Formula; Symmetry; System; Theory; Remark; Result
ScHfIr2; P4/mmm; Ti substituting for Sc, 1 in 8; r²SCAN; -; density of electronic states g(E) within roughly 0.4 eV on either side of the Fermi level 0.569 states/eV per atom
monoclinic ordered Hf3.5Zr0.5SiC2; Cm; -; LDA; -; density of electronic states g(E) within roughly 0.4 eV on either side of the Fermi level 0.433 states/eV per atom
TiNi2Cu; Pmmn; -; HISS; -; density of electronic states g(E) within roughly 0.4 eV on either side of the Fermi level 0.348 states/eV per atom
TiAuIn2; P4/mmm; neutral Au vacancy, 32-atom cell; r2SCAN+SOC; -; density of electronic states g(E) within roughly 0.4 eV on either side of the Fermi level 0.577 states/eV per atom
hexagonal YPt3Ni2; P6/mmm; neutral interstitial hydrogen atom, 36-atom cell; PBEsol; -; density of electronic states g(E) within roughly 0.4 eV on either side of the Fermi level 0.847 states/eV per atom
tetragonal Co9Se8; I4/mmm; neutral selenium vacancy (4-fold site), 34-atom cell; PBEsol; -; "density of electronic states g(E) within roughly 0.4 eV on either side of the Fermi level 0.755 states/eV per atom; spin polarisation of the electronic states near the Fermi level -16.03 %; M_tot per cell 4.661 Bohr magnetons; largest local spin magnetic moment μ_spin 1.399 Bohr magnetons"
orthorhombic MnMoPtNi; Pmmm; -; r²SCAN; doubtful; "density of electronic states g(E) within roughly 0.4 eV on either side of the Fermi level 0.642 states/eV per atom; spin polarisation of the electronic states near the Fermi level -18.07 %; largest local spin magnetic moment μ_spin 2.870 Bohr magnetons"
trigonal Ti4CP2N; P-3m1; -; mBEEF; -; density of electronic states g(E) within roughly 0.4 eV on either side of the Fermi level 0.401 states/eV per atom
Ca5AuZn4; P4/mmm; -; PBEsol; -; density of electronic states g(E) within roughly 0.4 eV on either side of the Fermi level 0.660 states/eV per atom
L12 TiRh3; -; titanium-site yttrium, 25% Y; r2SCAN+rVV10; -; density of electronic states g(E) within roughly 0.4 eV on either side of the Fermi level 0.853 states/eV per atom
cubic TaNbMoCr; F-43m; -; HSE06; -; density of electronic states g(E) within roughly 0.4 eV on either side of the Fermi level 0.762 states/eV per atom
Nb2Pt3S8Se2; P-3m1; As substituting for Se, 1 in 6; HSE06+D3(BJ); -; density of electronic states g(E) within roughly 0.4 eV on either side of the Fermi level 0.285 states/eV per atom
Hf3Ti4N7; R3m; -; HISS; -; density of electronic states g(E) within roughly 0.4 eV on either side of the Fermi level 0.300 states/eV per atom
Mg5YAg6; P2/m; In substituting for Mg (site 1 of 3), 20% In; r2SCAN+SOC; -; density of electronic states g(E) within roughly 0.4 eV on either side of the Fermi level 0.263 states/eV per atom
L12 VCo3; -; -; BEEF-vdW; -; density of electronic states g(E) within roughly 0.4 eV on either side of the Fermi level 1.085 states/eV per atom
A15 Ti3Pd; -; palladium-site mercury, 1 in 8; rev-vdW-DF2; -; density of electronic states g(E) within roughly 0.4 eV on either side of the Fermi level 1.305 states/eV per atom